Calculated properties

Task: estimate the one-shot HSE06 on r2SCAN+rVV10 orbitals and geometries result for a freestanding (-111)-oriented monoclinic HfO<sub>2</sub> (P21/c) thin film with a thickness of 6 cation layers (clean surfaces, 2 In substituting for Hf and 1 O vacancy per 44 Å² cell, dopants in the surface cation layer) (remark: not checked against measurements).
Answer: solution energy (taking up bixbyite In2O3 and giving off monoclinic HfO2) 0.090 eV per In